Computed values

Formula  Space group  Theory  Result
C10H13BrO2  P2_1, no. 4  HSE06  computed bandgap energy 4.39 eV
Fr2KInBr6  Fm-3m  r2SCAN+rVV10  mean energy of the filled bromine 4p states measured from the valence band edge -0.98 eV